Computed values

Compound  Case  Theory  Remark  Result
a-InGaZnO (In:Ga:Zn = 1:1:2)  O atom (bonded to 1 Ga and 2 Zn at 1.75 to 1.94 Å), pristine, quenched model 6  HSE06 on r2SCAN geometries  such values missed their lab check; a learned potential made the glass  ¹⁷O quadrupole coupling constant (C_Q) 6.27 MHz
melt-quenched amorphous InGaZnO4 (quench rate 270 K/ps)  O atom (bonded to 2 In and 2 Zn; 3.23 Å from the defect) at an O vacancy (charge 0; the missing O was bonded to 1 In, 2 Ga and 1 Zn; nearest metals Ga at 1.5 Å, Zn at 1.7 Å, Ga at 2.4 Å, In at 2.5 Å and In at 3.5 Å)  DFT (r2SCAN)  such values missed their lab check; a learned potential made the glass; the sign means little, as η is near 1  ¹⁷O quadrupole coupling constant (C_Q) -2.28 MHz; asymmetry parameter η of the electric field gradient tensor 0.90
amorphous In-Ga-Zn oxide (In:Ga:Zn = 5:1:3)  O atom (bonded to 1 In, 1 Ga and 2 Zn; 3.16 Å from the defect) at interstitial H (charge -1; as a hydroxyl; nearest metals Zn at 2.7 Å, In at 2.8 Å, In at 2.8 Å, In at 2.8 Å and Zn at 2.9 Å)  LAK on r2SCAN geometries  such values missed their lab check; a learned potential made the glass; it may ionize in a larger cell; metals trap two of the electrons, and in HSE06 such forms are almost never as stable as charge +1; includes a lasting rearrangement of the glass  ¹⁷O quadrupole coupling constant (C_Q) 2.26 MHz
amorphous indium gallium oxide with an atomic In:Ga ratio of 1:1  O atom (bonded to 1 In and 2 Ga at 1.86 to 2.16 Å), pristine, quenched model 1  LAK on r2SCAN geometries  such values missed their lab check; a learned potential made the glass; the sign means little, as η is near 1  ¹⁷O quadrupole coupling constant (C_Q) 3.45 MHz
a-InGaZnO (In:Ga:Zn = 1:3:2)  O atom (bonded to 1 In, 2 Ga and 1 Zn; 2.50 Å from the defect) at an O vacancy (charge +2; the missing O was bonded to 2 In, 1 Ga and 1 Zn; nearest metals Ga at 2.1 Å, In at 2.3 Å, Zn at 2.5 Å, In at 2.7 Å and Ga at 3.6 Å)  DFT (r2SCAN)  such values missed their lab check; a learned potential made the glass; includes a lasting rearrangement of the glass; the sign means little, as η is near 1  ¹⁷O quadrupole coupling constant (C_Q) 1.17 MHz; asymmetry parameter η of the electric field gradient tensor 0.92
amorphous Ga2O3 (a-Ga2O3)  O atom (bonded to 4 Ga at 1.84 to 2.15 Å), pristine, quenched model 1  LAK on r2SCAN geometries  such values missed their lab check; a learned potential made the glass; the sign means little, as η is near 1  ¹⁷O quadrupole coupling constant (C_Q) 2.51 MHz
a-InGaZnO (In:Ga:Zn = 2:1:1)  O atom (bonded to 2 In, 1 Ga and 1 Zn at 1.86 to 2.50 Å), pristine, quenched model 7  HSE06 on r2SCAN geometries  such values missed their lab check; a learned potential made the glass; the sign means little, as η is near 1  ¹⁷O quadrupole coupling constant (C_Q) -3.39 MHz
a-InGaZnO (In:Ga:Zn = 4:2:3)  O atom (bonded to 2 In and 1 Zn; 3.03 Å from the defect) at an O vacancy (charge 0; the missing O was bonded to 1 In, 1 Ga and 1 Zn; nearest metals Ga at 1.6 Å, Zn at 1.7 Å, In at 2.3 Å, In at 3.0 Å and Zn at 3.1 Å)  LAK on r2SCAN geometries  such values missed their lab check; a learned potential made the glass  ¹⁷O quadrupole coupling constant (C_Q) 4.78 MHz
a-InGaZnO (In:Ga:Zn = 3:1:1)  O atom (bonded to 3 In and 1 Zn at 2.01 to 2.28 Å), pristine, quenched model 3  DFT (r2SCAN)  such values missed their lab check; a learned potential made the glass  ¹⁷O quadrupole coupling constant (C_Q) -2.99 MHz; asymmetry parameter η of the electric field gradient tensor 0.73
a-InGaZnO (In:Ga:Zn = 10:1:1)  O atom (bonded to 3 In and 1 Zn; 3.95 Å from the defect) at interstitial H (charge +1; as a hydroxyl; nearest metals Zn at 2.2 Å, In at 2.5 Å, In at 2.6 Å, In at 2.7 Å and In at 2.9 Å)  DFT (r2SCAN)  such values missed their lab check; a learned potential made the glass  ¹⁷O quadrupole coupling constant (C_Q) 2.01 MHz; asymmetry parameter η of the electric field gradient tensor 0.30
a-InGaZnO (In:Ga:Zn = 4:1:1)  O atom (bonded to 1 Ga and 3 Zn; 2.95 Å from the defect) at an O vacancy (charge 0; the missing O was bonded to 1 In, 1 Ga and 2 Zn; nearest metals Ga at 1.6 Å, In at 1.7 Å, Zn at 2.4 Å, Zn at 2.5 Å and Zn at 3.5 Å)  DFT (r2SCAN)  such values missed their lab check; a learned potential made the glass; the sign means little, as η is near 1  ¹⁷O quadrupole coupling constant (C_Q) 1.74 MHz; asymmetry parameter η of the electric field gradient tensor 0.91
amorphous indium gallium oxide with an atomic In:Ga ratio of 2:1  O atom (bonded to 1 In and 2 Ga; to 2 In and 2 Ga without the defect; 3.77 Å from the defect) at interstitial H (charge +1; as a hydroxyl; nearest metals In at 2.4 Å, In at 2.6 Å, In at 2.7 Å, In at 2.7 Å and Ga at 2.9 Å)  LAK on r2SCAN geometries  such values missed their lab check; a learned potential made the glass  ¹⁷O quadrupole coupling constant (C_Q) 4.23 MHz
amorphous indium gallium oxide with an atomic In:Ga ratio of 1:5  O atom (bonded to 1 In and 3 Ga; 2.65 Å from the defect) at an O vacancy holding one H (charge +1; as H on metal; the missing O was bonded to 3 Ga; nearest metals Ga at 1.9 Å, Ga at 2.1 Å, Ga at 2.3 Å, In at 3.0 Å and Ga at 3.4 Å)  LAK on r2SCAN geometries  such values missed their lab check; a learned potential made the glass; the sign means little, as η is near 1  ¹⁷O quadrupole coupling constant (C_Q) 0.96 MHz
a-InGaZnO (In:Ga:Zn = 1:1:4)  O atom (bonded to 4 Zn; 3.91 Å from the defect) at an O vacancy (charge +2; the missing O was bonded to 4 Zn; nearest metals Zn at 2.0 Å, Zn at 2.1 Å, Zn at 2.2 Å, Zn at 2.8 Å and Zn at 3.3 Å)  LAK on r2SCAN geometries  such values missed their lab check; a learned potential made the glass; the sign means little, as η is near 1  ¹⁷O quadrupole coupling constant (C_Q) -2.70 MHz
amorphous indium zinc oxide with an atomic In:Zn ratio of 2:1  O atom (bonded to 3 In; 2.72 Å from the defect) at an O vacancy holding one H (charge +1; as H on metal; the missing O was bonded to 3 In and 1 Zn; nearest metals Zn at 1.8 Å, In at 2.1 Å, In at 2.3 Å, In at 2.6 Å and In at 3.4 Å)  HSE06 on r2SCAN geometries  such values missed their lab check; a learned potential made the glass  ¹⁷O quadrupole coupling constant (C_Q) -4.46 MHz
a-InGaZnO (In:Ga:Zn = 2:1:2)  O atom (bonded to 1 Ga and 3 Zn; 3.00 Å from the defect) at an O vacancy holding two H (charge +2; as one H on metal and a hydroxyl; the missing O was bonded to 1 In, 1 Ga and 2 Zn; nearest metals Zn at 1.8 Å, Zn at 2.0 Å, Ga at 2.2 Å, In at 2.9 Å and Zn at 3.3 Å)  LAK on r2SCAN geometries  such values missed their lab check; a learned potential made the glass  ¹⁷O quadrupole coupling constant (C_Q) 2.50 MHz
amorphous indium zinc oxide with an atomic In:Zn ratio of 1:3  O atom (of a hydroxyl; neighbours Zn at 1.96 Å (which has 4 O), In at 2.08 Å (5 O); H at 0.976 Å; 0.98 Å from the defect) at interstitial H (charge -1; as a hydroxyl; nearest metals Zn at 2.4 Å, Zn at 2.4 Å, In at 2.5 Å, In at 2.6 Å and Zn at 3.4 Å)  LAK on r2SCAN geometries  such values missed their lab check; a learned potential made the glass; it may ionize in a larger cell; metals trap two of the electrons, and in HSE06 such forms are almost never as stable as charge +1; the sign means little, as η is near 1  ¹⁷O quadrupole coupling constant (C_Q) 6.50 MHz; asymmetry parameter η of the electric field gradient tensor 0.94
a-InGaZnO (In:Ga:Zn = 3:2:1)  O atom (bonded to 3 In and 1 Ga; 2.66 Å from the defect) at an O vacancy (charge 0; the missing O was bonded to 2 In and 2 Ga; nearest metals In at 2.1 Å, In at 2.1 Å, Ga at 2.1 Å, Ga at 2.4 Å and In at 3.5 Å)  HSE06 on r2SCAN geometries  such values missed their lab check; a learned potential made the glass; the sign means little, as η is near 1  ¹⁷O quadrupole coupling constant (C_Q) -2.33 MHz
a-InGaZnO (In:Ga:Zn = 2:3:1)  O atom (bonded to 1 In and 2 Ga at 1.84 to 2.16 Å), pristine, quenched model 1  LAK on r2SCAN geometries  such values missed their lab check; a learned potential made the glass  ¹⁷O quadrupole coupling constant (C_Q) 4.35 MHz
amorphous In2O3 (a-In2O3)  O atom (bonded to 4 In; 3.05 Å from the defect) at an O vacancy holding two H (charge +2; as one H on metal and a hydroxyl; the missing O was bonded to 4 In; nearest metals In at 2.0 Å, In at 2.1 Å, In at 2.7 Å, In at 2.8 Å and In at 3.8 Å)  DFT (r2SCAN)  such values missed their lab check; a learned potential made the glass; the sign means little, as η is near 1  ¹⁷O quadrupole coupling constant (C_Q) -2.23 MHz; asymmetry parameter η of the electric field gradient tensor 0.97
amorphous gallium zinc oxide with an atomic Ga:Zn ratio of 5:1  O atom (bonded to 2 Ga and 1 Zn at 1.89 to 1.90 Å), pristine, quenched model 2  r2SCAN with semicore states  such values missed their lab check; a learned potential made the glass  ¹⁷O quadrupole coupling constant (C_Q) 4.70 MHz
a-InGaZnO (In:Ga:Zn = 5:1:6)  O atom (bonded to 4 In at 2.15 to 2.23 Å), pristine, quenched model 2  HSE06 on r2SCAN geometries  such values missed their lab check; a learned potential made the glass; the sign means little, as η is near 1  ¹⁷O quadrupole coupling constant (C_Q) -1.50 MHz